| compound | case | functional | remark | C_Q (e²qQ/h) of ¹⁷O [MHz] | asymmetry ηQ of the quadrupole coupling tensor |
|---|---|---|---|---|---|
| low-density a-InGaZnO4 (ρ = 4.75 g/cm³) | O atom (bonded to 1 In and 2 Ga; 3.52 Å from the defect) at interstitial H (charge -1; as H on metal; nearest metals Ga at 1.5 Å and In at 3.3 Å) | r2SCAN | such values missed their lab check; a learned potential made the glass; usually not the lowest form at this charge | 5.37 | 0.36 |